DFT results

Q: What does r²SCAN+U give for K2MnF5 in C2/m?
A: The calculated Eg (direct) is 2.23 eV.

Q: What does HSEsol give for BaGa₂Se₄ in Cccm, no. 66?
A: The calculated Eg (direct) is 2.89 eV, the density is 4.97 g/cm3 and the energy relative to the most stable decomposition products is -40 meV/atom.
When it is measured, the density is 4.78 g/cm³ (SrAl2Se4 type, directly measured density).